Computed values

[HSE06] BiAlTeO6 (P312): calculated energy band gap = 3.89 eV